Simulation summary

r2SCAN molecular dynamics predicts that the recoil ejection of TiH from the surface of initially adsorbate-free TiN(100) slab with H added at an areal density of 2.8 nm⁻² (single trajectory, recoil energy 8.873 eV, whole TiH group kicked along the outward surface normal, 5 Ti–N bonds to the surface, group's Ti atom 1.74 Å below the topmost atom, 0.71 nm² cell, 0 K) has a kinetic energy of the TiH along the normal (at 125.8 fs) of 0.42 eV.